trigonal Ag1 Al6 Cu3 (P3m1) by optB88-vdW => DOS within ~0.4 eV of E<sub>F</sub> 0.289 states/eV per atom
half-Heusler TaIrGe, Pt<sub>Ir</sub> defect, 1 of 8 replaced by HSE06 hybrid DFT (remark: doubtful: it includes the strain energy of another functional's geometry) => substitutional energy 1.47 eV